Computed values

PtF₂(a) + H(a) → PtF(a) + HF(a) step at the silicon-terminated (011) plane of PtSi (indexed with b < a < c) | RPBE//rev-vdW-DF2 (remark: a lower minimum lies just before the saddle; only an estimate, as no saddle converged; further bonds break past the saddle) | energy barrier measured from the isolated adsorbed reactants 0.98 eV
reaction CH₃CHC(O)CHCHCHCH* + O* → CH₂CHC(O)CHCHCHCH* + OH* on the Ni(111) surface | rev-vdW-DF2 (remark: this method missed its lab check; close to its periodic image, so may depend on the cell's size) | energy barrier measured from the isolated adsorbed reactants 1.16 eV
reaction CH₂CHCCH* + O* → CHCHCCH* + OH* on the Rh(211) surface | r²SCAN+rVV10//rev-vdW-DF2 (remark: the same calculation in rev-vdW-DF2 missed its lab check; the slab's lower magnetic state isn't used) | energy barrier measured from the isolated adsorbed reactants 1.27 eV
reaction Co(tmeda)Cl2* + SiCl3* → Co(tmeda)Cl* + SiCl4* on Si-terminated CoSi2(111), tmeda: tetramethylethylenediamine | rev-vdW-DF2 (remark: this method missed its lab check; close to its periodic image, so may depend on the cell's size; further bonds break past the saddle) | energy barrier measured from the isolated adsorbed reactants 0.12 eV